Computed values

Q: What does r2SCAN+U give for the francium gadolinium molybdenum oxide FrGdMo2O8 in P-3m1?
A: The size of the spin moment per gadolinium atom with spin-orbit interaction included is 6.82 μ_B and the total spin magnetic moment with spin-orbit coupling is 6.97 μB per formula unit.

Task: estimate the DFT-r2SCAN result for Ba3U2P2O5 in I4/mmm.
Answer: size of the spin moment per uranium atom with spin-orbit interaction included 0.91 μ_B

Q: What does DFT-r2SCAN give for TlRa2LaCu2O7 in Pmm2?
A: The size of the spin moment per copper atom with spin-orbit interaction included is 0.48 μ_B.

Task: estimate the r2SCAN+U+rVV10 result for NaPbCu2Cl6 in P1.
Answer: size of the spin moment per copper atom with spin-orbit interaction included 0.32 μ_B and total spin magnetic moment with spin-orbit coupling 1.00 μB per formula unit

Task: estimate the r2SCAN+U result for the cesium thallium copper fluoride CsTl2Cu2F7 in I4/mmm.
Answer: size of the spin moment per copper atom with spin-orbit interaction included 0.78 μ_B

Task: estimate the DFT-r2SCAN result for the Fe-Ir-Zn compound FeIrZn in Cmcm.
Answer: size of the spin moment per iron atom with spin-orbit interaction included 3.09 μ_B

Q: What does r2SCAN+rVV10 give for PaSe2I2 in C2/m?
A: The size of the spin moment per protactinium atom with spin-orbit interaction included is 0.82 μ_B and the total spin magnetic moment with spin-orbit coupling is 0.93 μB per formula unit.

Task: estimate the DFT-r2SCAN result for the sodium gadolinium osmium oxide Na2GdOsO6 in C2/m.
Answer: size of the spin moment per gadolinium atom with spin-orbit interaction included 6.80 μ_B and size of the spin moment per osmium atom with spin-orbit interaction included 0.27 μ_B

Task: estimate the DFT-r2SCAN result for the Hf-Mn-Cu compound Hf4Mn3Cu in Pmmm.
Answer: size of the spin moment per hafnium atom with spin-orbit interaction included 0.44 μ_B and total spin magnetic moment with spin-orbit coupling 5.66 μB per formula unit

Q: What does r2SCAN+U give for the zinc nickel iridium oxide Zn2NiIrO6 in P21/c?
A: The size of the spin moment per nickel atom with spin-orbit interaction included is 1.64 μ_B and the size of the spin moment per iridium atom with spin-orbit interaction included is 0.89 μ_B.

Task: estimate the DFT-r2SCAN result for Co3Pt in Pmmn.
Answer: size of the spin moment per cobalt atom with spin-orbit interaction included 2.03 μ_B, size of the spin moment per platinum atom with spin-orbit interaction included 0.38 μ_B and total spin magnetic moment with spin-orbit coupling 6.02 μB per formula unit

Q: What does r2SCAN+U give for LuFeTeO6 in P-31c?
A: The size of the spin moment per iron atom with spin-orbit interaction included is 4.02 μ_B.

Q: What does r2SCAN+rVV10 give for the zirconium vanadium telluride Zr2VTe6 in C2/m?
A: The size of the spin moment per vanadium atom with spin-orbit interaction included is 1.87 μ_B.

Q: What does DFT-r2SCAN give for the potassium silver plutonium oxide K2AgPu3O12 in C2/m?
A: The size of the spin moment per plutonium atom with spin-orbit interaction included is 0.95 μ_B.

Task: estimate the r2SCAN+rVV10 result for the thallium manganese neptunium selenide Tl2Mn2NpSe4 in C2/m.
Answer: size of the spin moment per manganese atom with spin-orbit interaction included 3.95 μ_B and size of the spin moment per neptunium atom with spin-orbit interaction included 3.56 μ_B

Q: What does r2SCAN+U give for the cerium iron tungsten oxide CeFeW3O12 in P-1?
A: The size of the spin moment per cerium atom with spin-orbit interaction included is 0.91 μ_B, the size of the spin moment per iron atom with spin-orbit interaction included is 3.96 μ_B and the total spin magnetic moment with spin-orbit coupling is 0.99 μB per formula unit.

Q: What does DFT-r2SCAN give for the Pd-Au compound Pd8Au3 in C2/m?
A: The size of the spin moment per palladium atom with spin-orbit interaction included is 0.17 μ_B and the total spin magnetic moment with spin-orbit coupling is 1.33 μB per formula unit.

Task: estimate the DFT-r2SCAN result for Pu3NH5 in C2/c.
Answer: size of the spin moment per nitrogen atom with spin-orbit interaction included 0.16 μ_B and size of the spin moment per plutonium atom with spin-orbit interaction included 4.02 μ_B

Q: What does DFT-r2SCAN give for Ca2YbTaO6 in Pc?
A: The size of the spin moment per ytterbium atom with spin-orbit interaction included is 0.85 μ_B and the total spin magnetic moment with spin-orbit coupling is 0.92 μB per formula unit.

Task: estimate the r2SCAN+rVV10 result for the nickel iron telluride NiFe2Te2 in Ibam.
Answer: size of the spin moment per iron atom with spin-orbit interaction included 3.00 μ_B

Task: estimate the DFT-r2SCAN result for the yttrium iridium oxide Y6IrO12 in R-3.
Answer: size of the spin moment per iridium atom with spin-orbit interaction included 1.15 μ_B

Task: estimate the r2SCAN+U result for Tl2CuNiF6 in P4/mmm.
Answer: size of the spin moment per copper atom with spin-orbit interaction included 0.73 μ_B and size of the spin moment per nickel atom with spin-orbit interaction included 1.73 μ_B

Q: What does DFT-r2SCAN give for V2MnCoIr2Ga2 in P-4m2?
A: The size of the spin moment per vanadium atom with spin-orbit interaction included is 0.88 μ_B, the size of the spin moment per manganese atom with spin-orbit interaction included is 3.21 μ_B and the size of the spin moment per cobalt atom with spin-orbit interaction included is 1.63 μ_B.

Q: What does DFT-r2SCAN give for AgSnGeO5 in C2/c?
A: The size of the spin moment per silver atom with spin-orbit interaction included is 0.45 μ_B.